revPBE predicts that Lu4IrAuAg2 [R-3m] (-3.6% uniaxial strain along [0001], other dimensions held) has an average DOS within approximately ±0.2 eV of the Fermi level of 0.578 states/eV per atom, a strain-induced change in total energy of 16.29 meV/atom and a uniaxial normal stress (compression negative) of -7.334 GPa.
PBE gives hexagonal MgB2 (magnesium diboride) [P6/mmm, hexagonal] (lattice fixed to that of HoB2) an average DOS within approximately ±0.2 eV of the Fermi level of 0.264 states/eV per atom, a ⟨v_F⟩ of 7.787 10⁵ m/s, a G_H of 65.15 GPa, a modulus of elasticity (Hill average) of 145.1 GPa, an elastic stiffness c11 of 250.4 GPa and an elastic stiffness c12 of 12.73 GPa.
PBEsol predicts that trigonal AuBiSe2 (gold bismuth selenide) [P3m1, trigonal] (at p = 8 GPa) has an average DOS within approximately ±0.2 eV of the Fermi level of 0.701 states/eV per atom.
LDA gives tetragonal ordered Sn0.5Ge0.5Te [P4mm, tetragonal] (remark: doubtful: it relaxed to a cell whose proportions differ from the given one's by over 8%) an average DOS within approximately ±0.2 eV of the Fermi level of 0.569 states/eV per atom and a ⟨v_F⟩ of 5.775 10⁵ m/s.
LDA predicts that tetragonal Sb2POI [P4/nmm, tetragonal] (remark: doubtful) has an average DOS within approximately ±0.2 eV of the Fermi level of 0.107 states/eV per atom.
r2SCAN predicts that MgBi2 [P6/mmm] (remark: doubtful) has an average DOS within approximately ±0.2 eV of the Fermi level of 0.550 states/eV per atom and a ⟨v_F⟩ of 9.423 10⁵ m/s.
PBEsol predicts that delta-Ni2Al3 has an average DOS within approximately ±0.2 eV of the Fermi level of 0.266 states/eV per atom.
PBE+SOC predicts that rhombohedral SnTiC2 (tin titanium carbide) [R-3m, rhombohedral] has an average DOS within approximately ±0.2 eV of the Fermi level of 0.205 states/eV per atom and a ⟨v_F⟩ of 5.024 10⁵ m/s.
PBE predicts that B1 holmium antimonide has an average DOS within approximately ±0.2 eV of the Fermi level of 8.813 states/eV per atom, a ⟨v_F⟩ of 0.322 10⁵ m/s, a degree of spin polarisation around E_F of -96.60 % and a maximum spin magnetic moment on a single atom of 3.665 μ_B. Experiment gives HoSb (Fm-3m) an ordered moment of 9.3 μB (for Ho).
MS2 gives cubic Si7C [P-43m, cubic] (-3% isotropic strain within the (001) plane) an average DOS within approximately ±0.2 eV of the Fermi level of 0.032 states/eV per atom, a strain-induced change in total energy of 23.90 meV/atom and a mean biaxial stress (tension positive) of -7.443 GPa.
r2SCAN predicts that monoclinic CoNi3Ge2Si2 [Pm, monoclinic] has an average DOS within approximately ±0.2 eV of the Fermi level of 0.287 states/eV per atom.
PBE predicts that monoclinic Ta2ZrCN2 [Pm, monoclinic] has an average DOS within approximately ±0.2 eV of the Fermi level of 0.444 states/eV per atom.
r2SCAN predicts that monoclinic Ta3S4 (tantalum sulfide) [C2/m, monoclinic] (ε_[100] = -2%, uniaxial) has an average DOS within approximately ±0.2 eV of the Fermi level of 0.422 states/eV per atom.
LAK gives tetragonal intermetallic CoNiCuAl [P4mm, tetragonal] (lattice fixed to that of IrNiCuAl) an average DOS within approximately ±0.2 eV of the Fermi level of 0.681 states/eV per atom, a degree of spin polarisation around E_F of -49.87 % and a maximum spin magnetic moment on a single atom of 2.024 μ_B.
PBEsol predicts that rhombohedral TiVCN [R3m, rhombohedral] (lattice fixed to that of TiNbCN) has an average DOS within approximately ±0.2 eV of the Fermi level of 0.488 states/eV per atom and a ⟨v_F⟩ of 3.780 10⁵ m/s.
LDA gives TiN (titanium mononitride) an average DOS within approximately ±0.2 eV of the Fermi level of 0.394 states/eV per atom, a ⟨v_F⟩ of 7.432 10⁵ m/s, a G_H of 215.9 GPa, a modulus of elasticity (Hill average) of 529.0 GPa, an elastic stiffness c11 of 698.3 GPa and an elastic stiffness c12 of 132.4 GPa. Experimentally, it has a shear modulus of 173 GPa (Brillouin scattering), a Young's modulus of 350 GPa, a C11 of 625 GPa (cubic) and a C12 of 165 GPa (cubic).
PBE gives monoclinic ordered NiSi0.25Ge0.75 [Pm, monoclinic] (uniaxial ε_[100] = +1.5%, ε_⊥ = 0) an average DOS within approximately ±0.2 eV of the Fermi level of 0.295 states/eV per atom, a strain-induced change in total energy of 2.080 meV/atom and a uniaxial normal stress (compression negative) of 3.329 GPa.
PW91 gives trigonal HfMoCN [P3m1, trigonal] an average DOS within approximately ±0.2 eV of the Fermi level of 0.369 states/eV per atom and a ⟨v_F⟩ of 3.823 10⁵ m/s.
r2SCAN predicts that rhombohedral HfVN2 (hafnium vanadium nitride) [R-3m, rhombohedral] (lattice fixed to that of TiVN2) has an average DOS within approximately ±0.2 eV of the Fermi level of 0.393 states/eV per atom and a ⟨v_F⟩ of 5.362 10⁵ m/s.
r2SCAN predicts that Au (gold) has an average DOS within approximately ±0.2 eV of the Fermi level of 0.271 states/eV per atom, a ⟨v_F⟩ of 14.21 10⁵ m/s, a G_H of 17.92 GPa, a modulus of elasticity (Hill average) of 51.75 GPa, an elastic stiffness c11 of 168.3 GPa and an elastic stiffness c12 of 147.2 GPa. In experiments on Au (Fm-3m), the shear modulus is 27 GPa (polycrystal, pure, annealed), the Young's modulus is 78 GPa (fcc), the C11 is 186 GPa (fcc, single crystal, 298 K) and the C12 is 157 GPa (fcc, single crystal, 298 K).
TPSS gives hexagonal MoWP2I2 [P-6m2, hexagonal] (at p = 4 GPa) an average DOS within approximately ±0.2 eV of the Fermi level of 0.591 states/eV per atom.
PBEsol gives tetragonal CeNi2As2 (cerium nickel arsenide) [I4/mmm, tetragonal] (remark: doubtful) an average DOS within approximately ±0.2 eV of the Fermi level of 1.241 states/eV per atom, a degree of spin polarisation around E_F of 29.52 % and a maximum spin magnetic moment on a single atom of 0.225 μ_B.
revPBE predicts that a sheet of NbMoSe4 (+2.25% biaxial strain in its plane) has an average DOS within approximately ±0.2 eV of the Fermi level of 0.567 states/eV per atom.
RPBE gives tetragonal intermetallic CaHfCd6 [P4/mmm, tetragonal] (ε_[100] = +0.8%, uniaxial) an average DOS within approximately ±0.2 eV of the Fermi level of 0.587 states/eV per atom.
PBEsol predicts that Pb3Ge5 [P3m1] has an average DOS within approximately ±0.2 eV of the Fermi level of 0.329 states/eV per atom.
r2SCAN gives cubic Ba3PbO (barium lead oxide) [Pm-3m, cubic] (lattice fixed to that of Sr3PbO) an average DOS within approximately ±0.2 eV of the Fermi level of 0.098 states/eV per atom, a G_H of 39.05 GPa, a modulus of elasticity (Hill average) of 100.7 GPa, an elastic stiffness c12 of 48.32 GPa, an elastic stiffness c44 of 34.70 GPa and a ν (Hill average) of 0.289.
PBEsol gives a free-standing 2D crystal of WNbTe4 (tungsten niobium telluride) an average DOS within approximately ±0.2 eV of the Fermi level of 0.300 states/eV per atom.
PBEsol gives monoclinic intermetallic TiNb3 [P2/m, monoclinic] an average DOS within approximately ±0.2 eV of the Fermi level of 1.540 states/eV per atom.
r2SCAN predicts that a free-standing 2D crystal of WAsBr (+0.5% in-plane biaxial strain) (remark: doubtful) has an average DOS within approximately ±0.2 eV of the Fermi level of 0.191 states/eV per atom.
LDA predicts that trigonal Re2SSeTe2 [P3m1, trigonal] has an average DOS within approximately ±0.2 eV of the Fermi level of 0.746 states/eV per atom.
PBE predicts that Pd4GeSi [P-6m2] (at 6 GPa) has an average DOS within approximately ±0.2 eV of the Fermi level of 0.484 states/eV per atom.
WC gives L12 LaTl3 an average DOS within approximately ±0.2 eV of the Fermi level of 0.528 states/eV per atom and a ⟨v_F⟩ of 6.408 10⁵ m/s.